* Cs2Pb2Sn2O7 [P-3m1]: r²SCAN+rVV10 crystal density 5.92 g cm⁻³, energy relative to competing phases 87 meV per atom, energy of cohesion 4.28 eV atom⁻¹